Simulation summary

MgAg8Al2 [C2/m]; r2SCAN meta-GGA; average Bader volume of Mg: 6.2 Å³; average Bader volume of Ag: 19.5 Å³; average Bader volume of Al: 11.5 Å³
NaPuO(AsO₄) [C2/c]; r2SCAN meta-GGA; Pu magnetic moment: 3.47 Bohr magnetons